DFT results

interstitial C at the coincidence interface of Al3Sc(111) with N-terminated WC-type TaN(0001), interfacial solute density of one atom per 0.87 nm², 1:4 surface cells in coincidence at 0°, TaN side strained by -1.6% and -1.6% by DFT (r2SCAN) (remark: not checked against measurements; an idealized interface, with no sites tried inside the TaN) -> segregation energy from an interstitial site in bulk Al3Sc (negative if bound) (most stable site) 0.23 eV